Compound & Space group & Method & Electron effective mass [m₀] \\
\hline
triclinic Li$_{4}$Tl$_{2}$Al$_{2}$SeS$_{7}$ & P1, No. 1 & DFT (r2SCAN) & 0.44 \\